DFT results

| Formula | Space group | Theory | DOS within ~0.4 eV of EF [states/eV per atom] |
|---|---|---|---|
| monoclinic FeNbS4 | Pm | MS2 | 0.474 |